Compound, Space group, Case, Method, Remark, Result
4H-silicon carbide, No. 186, "Si-Al pair (Si_C–Al_Si), on the quasi-cubic site of C and the quasi-cubic site of Si, net spin 1 μB at charge 0 and 0 μB at charge -1", DD-r2SCAN, "the pair isn't bound at some charges; such barriers missed their lab check, and real ones can be far lower", "classical thermal barrier for electron capture from the 1D configuration-coordinate model, starting charge state 0 1.16 eV; electron capture barrier from Marcus theory (initial charge state 0) 1.21 eV; nonradiative hole capture barrier in the Marcus approximation, charge state -1 before capture 0.76 eV"
2H-tungsten diselenide, -, "H-Ta pair (Hᵢ–Ta_W), 2H polytype, at the measured lattice, charge 0, C2v symmetry", PBEsol, -, ⟨d(H–W)⟩ over 2 W neighbors of the defect H 1.896 angstrom
the aqueous cleavage of the Si-O bond of Si(OH)F2-OSi(OH)3 (a cluster model of SiO2) by two HF, -, "3 further explicit waters, etchant at 1 mol/L, its parts already together, associative path", ωB97M-V/SMD//B3LYP-D4, this method missed its lab check, activation free energy at 25 °C (largest rise from the reactants or any earlier minimum) 33.4 kJ mol⁻¹; log10 of the reaction rate per bond in 1/s from the Eyring equation at 25 °C with the preassociated etchant complex at 1 M 6.9
alpha-quartz silica, No. 154, "Na-C pair (Naᵢ–C_O), charge 0, spin 1/2, about C1 symmetry, nucleus: Si with 3 O at 1.60 to 1.65 Å and 1 C at 1.85 Å, part of the defect, 1.85 Å from the atom with the most spin", HSE06, the isotropic part lacks core polarization, isotropic part of the ²⁹Si hyperfine tensor 42.6 MHz; b(²⁹Si) (A∥ = a + 2b) -1.30 MHz
β-silicon nitride, -, "Zn-on-Si substitution (Zn_Si), neutral, 2 unpaired electrons, averaged over directions", r2SCAN + T-matrix and Boltzmann transport, "this method missed its lab check; leaves out scattering by the defect's spin or reorientation; may not be converged in the phonon mesh; rough, as it's largely extrapolated to long waves; this method makes the pure crystal's conductivity far too high; the force constants are rough; sensitive to a small gap between the defect's levels", lattice thermal conductivity at room temperature for a defect concentration of 1 × 10²¹ cm⁻³ 24.3 W/(m K)
an As vacancy near the interface of pseudomorphic In0.5Ga0.5P on GaAs(001), -, "2.1 Å into the GaAs from interface 1, at a site bonded to 4 Ga", r2SCAN, one site in one model; the same calculation in HSE06 missed its lab check, +1/-1 CTL relative to the GaAs VBM 0.50 eV
osmium, No. 194, K impurity, r2SCAN, this method missed its lab check on differences between solutes, "Q_vac (equilibrium, from the most stable site) 4.90 eV"
SiBr₂F₂ + HF → SiBrF₃ + HBr (gas-phase protonolysis), -, -, transition-state theory with Eckart tunneling on PW6B95-D3(BJ)//ωB97X-D3(BJ), the same calculation in ωB97M-V missed its lab check on rates, log10(k_∞/cm³ molecule⁻¹ s⁻¹) at 100 °C -27.7; log10(k_∞/cm³ molecule⁻¹ s⁻¹) at 200 °C -24.6; log10(k_∞/cm³ molecule⁻¹ s⁻¹) at 300 °C -22.6; log10(k_∞/cm³ molecule⁻¹ s⁻¹) at 400 °C -21.1
nickel monoaluminide, No. 221, "randomly distributed C interstitials, 2.8 per 100 lattice sites, begun on the site that a DFT search chose", r2SCAN on PBEsol geometries, the interstitials may not be on their most stable site; many interstitials left their starting site, energy shift per interstitial if initialised instead on the learned-potential site -0.02 eV
silicon, -, "Cr-Au pair (Crᵢ–Au_Si), charge 0, spin 3/2, about C3v symmetry, nucleus: Si with 4 Si at 2.32 to 2.36 Å, 6.0 Å from the atom with the most spin, mean of 3 alike", PBEsol on HSE06 geometries, may be spin-contaminated; sensitive to the k-mesh, net unpaired spin inside the atomic Voronoi polyhedron -0.009 electrons
clean Ti(0001), -, "ordered monolayer of the amine C4H11N (R-NH2 → RNH2*, R = butyl), 3.85 molecules per nm², 2 per cell", r2SCAN+rVV10 on rev-vdW-DF2 geometries, "not checked against measurements; r2SCAN+rVV10's magnetism here may be an artefact; without spin, though the layer may be magnetic", monolayer formation energy per molecule from the uncoated substrate and the vapor (negative values favorable) -1.53 eV
zirconium carbide, No. 225, "Rh diffusion via vacancies, on C's site, paired with a vacancy of C", r2SCAN, -, "magnetic moment of Rh in the lowest-energy state 0 Bohr magnetons; defect-induced volume change upon relaxation, lowest-energy state 15.1 Å3; closest Rh-Zr contact in the lowest-energy structure 2.44 angstrom"
baddeleyite (zirconia), -, "Nb-N pair (Nb_Zr–N_O), charge +1, spin 1/2, on the O site with 3 Zr at a mean 2.09 Å, about C1 symmetry, nucleus: Nb with 6 O at 1.91 to 2.23 Å and 1 N at 2.02 Å, part of the defect, 2.02 Å from the atom with the most spin", DD-PBE0 on HSE06 geometries, "not checked against measurements; this charge is never the stable one; the sign means little, as η is near 1", eQV_zz/h of the ⁹³Nb nucleus 55.3 MHz
IGZO, No. 10, "H-vacancy pair (Hᵢ–V_In), with its cations ordered, on the In site with 6 O neighbours at a mean 2.19 Å, net spin 2 μB at charge +2 and 1 μB at charge +1", r2SCAN, the same atoms are lower as another defect; one vibration describes it poorly; one charge would lose its carrier to a band; from an extrapolated curve; such values missed their lab check, "HR factor, q = +2, starting at the q = +1 geometry 42"
a-In-Ga-O (cation ratio In:Ga = 2:1), -, "O atom (neighbours Ga at 1.80 Å (which has 4 O), Ga at 1.82 Å (4 O), In at 2.20 Å (6 O); 2.54 Å from the defect) at an O vacancy (charge +2; the missing O was bonded to 1 In and 2 Ga; nearest metals Ga at 2.6 Å, In at 2.7 Å, In at 2.9 Å, Ga at 2.9 Å and Ga at 3.5 Å), 1 eV broadening, energy scale calibrated to ZnO's measured peak", r2SCAN with half a core hole, such values missed their lab check; a learned potential made the glass; includes a lasting rearrangement of the glass, O K-edge absorption onset at a cross section of 0.25 Mb 532.40 eV; O K-edge XAS centroid (528–548 eV) 539.24 eV; energy of the 1st of 3 peaks in the oxygen K-edge X-ray absorption spectrum 535.1 eV; O K-edge absorption peak energy (2nd of 3 peaks) 537.2 eV; O K-edge photoabsorption peak location (no. 3 of 3) 539.2 eV
a-SiO_x with x = 1.75 (simulation cell: Si₄₀O₇₀), -, "reaction Si-Si + HCl → Si-Cl + H-Si of one molecule with one Si-Si bond, at one 2.38 Å bond picked as typical, with the attacked Si bonded to 3 O and 1 Si, and the leaving Si to 3 O and 1 Si at angles of 107°, 108° and 118° to the bond", r2SCAN+rVV10, the glass is a bond-switching model; other bonds change too, ΔZPE‡ relative to the separated gas molecule and glass host 0.02 eV
GeHfOs, No. 189, -, r2SCAN, not checked against measurements; the lattice has imaginary phonons at 295 K in one or more functionals, Ge s-orbital share of the PDOS at E_F 1 %; Ge p-state weight in the summed PDOS at E_F 14 %; Ge d contribution to the projected density of states at the Fermi level 1 %
hydroxylated w-ZnO(0001) with a bridging OH coverage of 5.6 nm⁻², -, "surface O atom (bonded to Zn, and to Sn of the adsorbate; 0.6 Å above the adsorbate-free surface's top heavy atom) beside the adsorbed product of the step O-H* + SnI4 → O-SnI3* + HI, coverage 0.92 per nm²", HSE06 ΔSCF on r2SCAN+rVV10 geometries, "its lab check passed, but had no case like this; the slab has an unscreened polarization field; the slab's own field lowers the top's lines by roughly 0.2 eV against the substrate's; the product may have lower forms", binding energy E_b of the oxygen 1s level with respect to the vacuum level of the surface without adsorbates (calibrated to one measured line) 532.68 eV; O 1s binding energy shift relative to the substrate peak -0.44 eV
TiSi2, Cmcm, "dissolved Mg, rich limits set by the pure elements or spontaneous vacancies, ignoring other compounds", PBEsol on r2SCAN geometries, the same calculation in r2SCAN missed its lab check, "equilibrium activation energy Q for diffusion via Si vacancies in the Ti-rich limit, measured from its lowest-energy site 0.71 eV; Si-rich equilibrium activation enthalpy of diffusion via V_Si, with its most stable site as the zero of energy 1.72 eV"
Si-terminated tetragonal WSi₂(112) with one W atom 3.1 Å below the surface replaced by Pd, -, -, BEEF-vdW on rescaled rev-vdW-DF2 geometries, the same calculation in rev-vdW-DF2 missed its lab check on pure metals, "ΔE_sub (Pd from Pd(s), W to W(s)) 0.86 eV; E_segr from a like site at 5.1 Å depth to this site (negative if exothermic) -0.51 eV"
P21/c Hf₀.₅Zr₀.₅O₂ with 6.25% of the cations replaced by Ga and 6.25% by P, -, "stress-free, one quasi-random Hf14Zr14Ga2P2O64 cell", HSE06, -, "mean strain-clamped static permittivity, electronic plus ionic 19.7; minimum principal value of the static relative permittivity tensor at fixed strain 16.0; intermediate principal static κ at fixed strain 20.2; largest eigenvalue of the static dielectric tensor at fixed strain 22.7"
single Au adatom at an A step (with a square microfacet) of Ru(0001), -, -, PBEsol, the same calculation in r2SCAN+rVV10 missed its lab check on metal adatoms, energy change on adsorbing a free atom at the step's foot (negative if bound) -4.438 eV
the gas-phase protolysis GaH2F + H2 → GaH3 + HF, -, -, r2SCAN-D4//ωB97X-D3(BJ), -, ΔH_r(T = 298 K) 99.1 kJ mol⁻¹
HZO, No. 7, "O-Si pair (Oᵢ–Si_Hf), polar orthorhombic phase, Hf and Zr in alternate (001) planes, charge -2, at a 3-fold site of O, C1 symmetry, local vibrational mode: the highest of 3 found about its light atoms, mainly a stretch of Si-O", r2SCAN, -, "kinetic energy distribution (KED) fraction for the O atom in the defect 0.56; kinetic energy distribution (KED) fraction for the Si atom in the defect 0.24; modal KE fraction (O neighbor, 2.46 Å from defect O) 0.04; modal KE fraction (O neighbor, 2.44 Å from defect O) 0.04; fraction of the mode's kinetic energy on one O atom 1.67 Å from the defect Si atom 0.03"